Simulation summary

With rev-vdW-DF2, we obtain for BrPb16S19Se4Sn8 (Cm) a theoretical E_LUMO − E_HOMO of 0.000 eV.
With GGA-PBEsol, we obtain for ReSTe (F-43m) a theoretical E_LUMO − E_HOMO of 0.088 eV.